Simulation summary

When C4H4Cl2HgN2O [P21/c] is calculated with DSH+SOC, the calculated band gap is 5.69 eV.
When Al₄Ni₂CoIr [I4mm, No. 107] is calculated with PBEsol, the bulk modulus is 193 GPa.
We ran LAK on Al₂CuCo [I4/mmm, No. 139] (uniaxially strained by +1% along [110]) and found that its density of states within about 0.2 eV of the Fermi level is 0.474 states/eV per atom.
We ran TASK on Si₆H₂₂N₂O₆P₂ [P2₁/c, No. 14] (remark: doubtful) and found that its mean electron mass is 2.58 m_e.